{"formula": "orthorhombic Nb12AuAl3", "sg": "Pmmm, no. 47", "xc": "DFT (r2SCAN)", "DOS at the Fermi level (SOC included) [per eV per atom]": 1.36}
{"formula": "tetragonal Ni5ZnS", "sg": "P4/mmm, no. 123", "xc": "DFT (r2SCAN)", "L* (CIELAB colour)": 83, "CIE a*": -2, "CIELAB b*": 4, "chroma in the CIE L*a*b* colour space": 4}
{"formula": "Ti9ZnIn2", "sg": "P4/mmm", "xc": "DFT (r2SCAN)", "interband contribution to ε_2 at 3 eV": 15, "interband contribution to ε_2 at 5 eV": 6.0}
{"formula": "HfPd7Ge2", "sg": "I4/mmm", "xc": "DFT (r2SCAN)", "DOS at the Fermi level (SOC included) [per eV per atom]": 0.21}
{"formula": "orthorhombic Sc4GaSnO", "sg": "Cmcm, no. 63", "xc": "DFT (r2SCAN)", "V_zz at the Ga nucleus [×10²¹ V/m²]": -2.59, "asymmetry parameter of the electric field gradient at Ga": 0.11, "Ga NQCC (absolute value) [MHz]": 10.7, "Ga NQR frequency ν_NQR (highest line) [MHz]": 5.36, "V_zz at the Sn nucleus [×10²¹ V/m²]": -3.53, "asymmetry parameter of the electric field gradient at Sn": 0.05}
{"formula": "triclinic C9H12N4O3", "sg": "P-1, no. 2", "xc": "r2SCAN+rVV10 shifted to the HSE06 gap", "static refractive index n(0)": 1.68, "optical dielectric constant": 2.83, "refractive index n (λ = 589 nm)": 1.71, "long-wavelength Δn": 0.202, "refractive-index anisotropy at 589 nm": 0.213, "V_d": 37}
{"formula": "D024 TiPt3", "sg": "P63/mmc", "xc": "DFT (r2SCAN)", "ρλ product along the least favorable axis [×10⁻¹⁶ Ω m²]": 92.3}
{"formula": "orthorhombic Pb2BiSbO8", "sg": "Cmmm, no. 65", "xc": "r2SCAN + SOC", "spin-splitting energy ΔE (VB) [meV]": 0.00, "spin-splitting coefficient α_VB [eV Å]": 0.00, "energy separation of the spin-split conduction bands [meV]": 0.00, "conduction band spin splitting parameter α_c [eV Å]": 0.00}
{"formula": "Mg4IrPt3", "sg": "P4/mmm", "xc": "DFT (r2SCAN)", "density of states at the Fermi level [per eV per atom]": 0.20}
{"formula": "monoclinic Pb(HF2)F3", "sg": "C2/c, no. 15", "xc": "r2SCAN+rVV10", "mean Bader basin volume V_Bader of Pb [Å3]": 13.2, "mean Bader basin volume V_Bader of H [Å3]": 0.8, "mean Bader basin volume V_Bader of F [Å3]": 14.5}
{"formula": "La3AgAl3Ge2", "sg": "P-62m", "xc": "DFT (r2SCAN)", "density of states at the Fermi level [per eV per atom]": 0.46}
{"formula": "rhombohedral CeY3(BO3)4", "sg": "R32, no. 155", "xc": "r2SCAN+U", "volume [Å3/atom]": 12.6}